Calculated properties

## Po2Se3 (space group C2/m, No. 12)
r2SCAN+rVV10 results
mean Bader charge (Po): 0.81 e
mean Bader charge (Se): -0.54 e

## In5Co2Mg4 (space group P2/m, No. 10)
r2SCAN results
mean Bader charge (Mg): 1.54 e
mean Bader charge (Co): -1.33 e
mean Bader charge (In): -0.69 e

## Zr3S (space group Cmcm, No. 63)
r2SCAN results
mean Bader charge (Zr): 0.56 e
mean Bader charge (S): -1.68 e

## Ag12Te6Se (space group R-3, No. 148)
r2SCAN results
mean Bader charge (Ag): 0.19 e
mean Bader charge (Te): -0.28 e
mean Bader charge (Se): -0.63 e

## Ag2Pt2La3Ge4 (space group Immm, No. 71)
r2SCAN results
mean Bader charge (La): 1.64 e
mean Bader charge (Pt): -1.33 e
mean Bader charge (Ag): -0.29 e
mean Bader charge (Ge): -0.42 e

## K2ZnBr4 (space group P21)
r2SCAN+rVV10 results
mean Bader charge (K): 0.86 e
mean Bader charge (Zn): 1.00 e
mean Bader charge (Br): -0.68 e

## Al2Ga2Rh3 (space group R-3m, No. 166)
r2SCAN results
mean Bader charge (Rh): -1.66 e
mean Bader charge (Ga): 0.48 e
mean Bader charge (Al): 2.01 e

## SnSmF7 (space group P2_1/c, No. 14)
r2SCAN results
mean Bader charge (Sm): 2.45 e
mean Bader charge (Sn): 2.88 e
mean Bader charge (F): -0.76 e

## CdS (space group I4/m, No. 87)
r2SCAN+rVV10 results
mean Bader charge (Cd): 0.95 e
mean Bader charge (S): -0.95 e

## MnAsO2At (space group P21/m)
r2SCAN results
mean Bader charge (Mn): 1.39 e
mean Bader charge (As): 1.69 e
mean Bader charge (O): -1.27 e
mean Bader charge (At): -0.53 e

## CoV5P6O24 (space group P1, No. 1)
r2SCAN+U results
mean Bader charge (Co): 1.52 e
mean Bader charge (V): 2.09 e
mean Bader charge (P): 3.90 e
mean Bader charge (O): -1.47 e

## AuPd6Ba2Sb (space group C2/m, No. 12)
r2SCAN results
mean Bader charge (Ba): 1.35 e
mean Bader charge (Pd): -0.40 e
mean Bader charge (Au): -0.56 e
mean Bader charge (Sb): 0.27 e